Calculated properties

RbCdInSe3 in C2/c was studied in HSE06, where its calculated Eg^dir equals 2.32 eV.
Sm6TaO12 in R-3 was studied in HSE06 (remark: 4f levels left out), where its calculated band gap Eg equals 1.69 eV.
Na2Cd3SnO6 in P3112 (temperature: 300) was studied in HSE06, where its component of the lattice thermal conductivity tensor along c at room temperature (DFT-HSE06, BTE) equals 1.32 W m⁻¹ K⁻¹.
Within r²SCAN, CmScRh₂ in P4/mmm is found to have a formation energy from the elements of -0.86 eV/atom.
Y₂RhTa₃O₆F₁₂ in P3̄ was studied in r2SCAN+rVV10, where its total magnetic moment per atom equals 0.00 μB/atom.
The (1 1 0) face of MgVO₂ (magnesium vanadium oxide) in P4/mmm was studied in r2SCAN+U, where its surface energy equals 1.21 J m-2.
Within r2SCAN+rVV10, the Ag-Hg-Zn compound Ag₂HgZn₂ in P4/mbm is found to have a bulk modulus B of 95 GPa.
the Sm-Ag-Bi compound SmAgBi₂ in P4/nmm was studied in r²SCAN (remark: 4f moments left out), where its total magnetic moment per atom equals 0.00 μB/atom.